surface step Cu(CH₃)* + H* → Cu* + CH₄* on the Cu(111) surface / optB88-vdW//rev-vdW-DF2 (remark: this method puts whole depositions too far uphill) / ΔE_rxn (species adsorbed separately) -0.64 eV
an isolated pair of neutral Si and Ba atoms, lowest electronic state found, positive if the Ba end is positive / scalar-relativistic r2SCAN / dipole moment at a separation of 0.25 Å 1.19 D / dipole moment at a separation of 0.3 Å -0.07 D / dipole moment at a separation of 0.35 Å -3.74 D / dipole moment at a separation of 0.4 Å -3.55 D / dipole moment at a separation of 0.45 Å -2.93 D / dipole moment at a separation of 0.5 Å -2.24 D
amorphous hydrogenated silicon nitride (SiN:H) with 20 atomic percent hydrogen (simulation cell Si₄₄N₆₂H₂₆), one He atom, at the minimum-energy site of one simulation cell, centre 2.18 Å from the closest atom of the guest-free glass, closest contact He···H = 2.25 Å / r2SCAN+rVV10 (remark: not checked against measurements; the glass is a bond-switching model) / gas insertion energy E_ins (w.r.t. the free gas, negative for binding) 0.07 eV / solution-energy zero-point correction ΔE_ZPE 0.03 eV
reaction Mo((CH3)3CN)2(N(CH3)2)2(g) + 24 N2O(g) → Mo(s) + 12 CO2(g) + 15 H2(g) + 26 N2(g) / RPBE//rev-vdW-DF2 (remark: this method missed its lab check, putting depositions too far uphill) / reaction energy without zero-point or thermal corrections -51.67 eV / Gibbs free energy of reaction at 200 °C and 1 bar partial pressure of each gas -73.78 eV / Gibbs free energy of reaction at 300 °C and 1 bar partial pressure of each gas -77.54 eV / Gibbs free energy of reaction at 400 °C and 1 bar partial pressure of each gas -81.38 eV
InMe3 adsorbed on GaN(0001), with OH on three in four of the top Ga atoms and H2O on the rest, molecularly adsorbed at 0.95 per nm² / ωB97M-V//r2SCAN+rVV10 (remark: not checked against measurements; the slab has an unscreened polarization field; the surface is metastable, as it has a lower form; a bond of the surface opens) / adsorbate binding energy Eb (more negative = stronger binding) -0.92 eV
an isolated pair of neutral Rb and Cd atoms, lowest electronic state found, the interaction energy over the bare nuclei's repulsion / scalar-relativistic r2SCAN (remark: not checked against measurements) / screening function at r = 2.2 Å 0.000308 / screening function at r = 2.4 Å 0.000202 / screening function at r = 2.6 Å 0.000126 / screening function at r = 2.8 Å 7.27e-05 / screening function at r = 3 Å 3.6e-05 / screening function at r = 3.25 Å 6.93e-06
am-Al₂O₃ with a surface OH concentration of 7.2 per nm², Si atom (bonded to 3 Cl and Si, and to O of the surface) of intact adsorbed Si2Cl6, surface coverage 0.90 nm⁻² / PBEsol ΔSCF on r2SCAN+rVV10 geometries (remark: not checked against measurements; one small patch, and a learned potential made the glass; the surface is metastable, as it has a lower form; a bond of the surface opens) / Si 2p3/2 core-level shift with respect to Si bound to 3 Cl and another Si in gaseous Si₂Cl₆ -1.36 eV
Au (Fm-3m), Ru on Au's site next to a vacancy of Au, in the lowest form on its migration path / RPBE / solute local moment 1.2 μB / change in total magnetic moment due to the defect 1.4 μB
Ru interstitial in amorphous SiBCN with an H content of 8%, charge q = 0, average of all cells / r²SCAN (remark: the glass is a bond-switching model; the guest binds to a flaw of the glass in some cells) / atoms-in-molecules charge of Ru in the pre-migration state -0.20 e / total magnetic moment in the initial state of migration 0 μB / d_min(Ru–X), X = any atom, migration initial state 2.02 Å / distortion energy of the amorphous matrix in the initial state of migration 1.74 eV
gaseous RuCl2(CO), name: carbonyldichlororuthenium / r2SCAN-D4//ωB97X-D3(BJ) (remark: not checked against measurements) / vertical ionization potential 9.20 eV / vertical EA 2.91 eV / adiabatic electron affinity 3.12 eV / negative-ion vertical detachment energy 3.17 eV
gaseous Co(guan)3, guan: N,N'-diisopropyl-2-dimethylamidoguanidinato / ωB97M-V//PBE0-D3(BJ) / spin multiplicity of the lowest-energy spin state 1
the gas-phase dissociative ionization e⁻ + HfS2 → HfS + S⁺ + 2 e⁻ / ωB97M-V//ωB97X-D3(BJ) (remark: not checked against measurements) / reaction threshold energy from thermochemistry at 0 K 14.83 eV
zinc-blende InP, point defect Ni_{In} / HSE06 / d_min(Ni–P), q = 0 2.35 Å / off-center distance of the Ni dopant, charge state 0 0.09 Å / d_min(Ni–P), q = -1 2.36 Å / off-center distance of the Ni dopant, charge state -1 0.08 Å
Ta (Im-3m), ledge along [001] on the (110)-oriented surface, unreconstructed, monatomic height / LDA on rescaled PBEsol geometries (remark: not checked against measurements; not resolved from the numerical error) / A in the step energy per length β(w) = β0 + A/w² (w = terrace width) 351 meV Å
SiO₂/strained-Si₀.₅Ge₀.₅(001) (in-plane lattice constant of Si), Si atom (bonded to 1 O at 1.64 Å, 2 Si at 2.31 to 2.33 Å and 1 Ge at 2.37 Å; 2.4 Å into the Si0.5Ge0.5 from the interface) in a stack / PBEsol ΔSCF on HSE06 geometries (remark: atoms' shifts narrowly missed their lab check; one small model of the interface; the alloy is an ordered stand-in; the frozen core made Si's shifts 12% too large in test molecules) / Si 2p core-level shift with respect to the mean binding energy in the Si₀.₅Ge₀.₅ interior 0.42 eV / initial-state shift ΔEB of the Si 2p level relative to its mean in the interior of the Si₀.₅Ge₀.₅ 0.04 eV / final-state term of ΔEB(Si 2p) relative to the mean line in the Si₀.₅Ge₀.₅ interior 0.38 eV
single B atom inserted into amorphous MoN, in one cell, at the highest saddle of the easiest endless path, with nearby atoms N 1.43, N 1.45, Mo 2.09, Mo 2.31, Mo 2.40, Mo 2.45, Mo 2.61 Å away, without zero-point energy / PBEsol on rescaled r2SCAN geometries (remark: not checked against measurements; the chain of hops may not join up in DFT; for H in metallic glasses such barriers are mostly above the measured ones; a learned potential made the glass) / activation energy of permeation (per atom, from α-rhombohedral B) 1.85 eV / Ea,diff 3.21 eV
bare tungsten(110), reaction [CH3S]* + HfCl4 → Cl* + [CH3S]HfCl3 at a full inhibitor layer of methanethiol (bound by MeSH → CH3S* + ½ H2; 8.1 per nm²), 1.48 nm² surface unit cell / optB88-vdW//r2SCAN+rVV10 (remark: not checked against measurements; from a constrained structure, not a true saddle) / apparent activation energy relative to the separated reactants 1.49 eV / activation energy Ea referenced to the adsorbed state 2.05 eV
wurtzite ZnS with Cd on 25% of the cation sites, stress-free, one quasi-random Zn36Cd12S48 cell / PBEsol (remark: not checked against measurements) / clamped static relative permittivity perpendicular to the c axis 8.97 / clamped static relative permittivity along the c axis 9.53 / ε∞,⊥ 6.07 / ε∞ parallel to c 6.19
breakup of the free negative ion SiF₃(OH)⁻ into SiF₂(OH) and F⁻ fragments / ωB97M-V//ωB97X-D3(BJ) (remark: not checked against measurements; the ion is at best metastable) / fragmentation energy at 0 K 3.05 eV
m-HfO₂, point defect Oᵢ, total spin moment of 1 μB in the +1 charge state and 0 μB in the 0 charge state / HISS (remark: this method missed its lab check) / transition level ε(+/0) measured from the VBM 1.34 eV / donor ionization energy (+/0) 5.23 eV
gas-phase dissociation GaH(NMe2)2 → GaH(NMe2) + NMe2 / B2GP-PLYP-D3(BJ)//ωB97X-D3(BJ) (remark: not checked against measurements) / BDE at 0 K 3.25 eV
zircon-type O₄SiZr, point defect Y_{Zr}, most stable geometry for each charge state / r²SCAN (remark: not checked against measurements) / V_rel (q = -1, EF = VBM) 8.4 Å3 / Ω_rel for q = -1 with EF at the conduction-band minimum 4.0 Å3 / gradient of formation energy against tensile biaxial strain, (001) plane, charge -1, p-type limit (EF at VBM) -148 meV/% / strain coefficient of the formation energy for uniaxial stress along [100], tension positive, charge state q = -1, EF = VBM -71 meV/%
gas-phase reaction SnMe3(CH2tBu) → SnMe3 + CH2tBu / ωB97M(2)//PBE0-D3(BJ) / bond-breaking enthalpy at 298 K 288.7 kJ/mol
GaInO₄Zn (R3m), point defect As_{In}, ordered structure, neutral defects, concentration 1 × 10²⁰ cm⁻³, directionally averaged / HSE06 (partly with r2SCAN force constants) + T-matrix and Boltzmann transport (remark: the same calculation in r2SCAN missed its lab check; the real, disordered material conducts heat much less well) / lattice thermal conductivity at 300 K with defect scattering from the mass difference only 24.8 W/mK / κL (300 K, defect IFC perturbation only) 21.0 W/mK